At the DFT-HSE06 level, an O vacancy holding one H in amorphous In-W oxide (In:W = 5:1) (mean over 4 sites with 4 In around the site) (remark: a learned potential made the glass; not checked against measurements; the RPA puts such levels lower in energy; single trapped electrons weren't searched, and may be lower in hybrids; some of its traps are shallow in r2SCAN, and may ionise in a larger cell) shows a (-/+) thermodynamic transition level below the conduction band edge of -0.22 eV and a position of the +1/-1 charge-state transition below the conduction band bottom, once each charge state has taken any downhill hop of -0.46 eV.

According to DFT-r2SCAN, self-trapped holes (a peroxide at charge +2) in amorphous In-Zn oxide (In:Zn = 5:1) (within a few Å of an O site at the valence band maximum, originally coordinated to four In atoms at 2.16, 2.16, 2.25 and 2.49 Å) (remark: a learned potential made the glass; not checked against measurements, and a related check on crystals missed; one site in one model) has a (0/2+) thermodynamic transition level below the conduction band edge of 1.00 eV and a (0/2+) thermodynamic transition level above the valence band edge of 0.03 eV.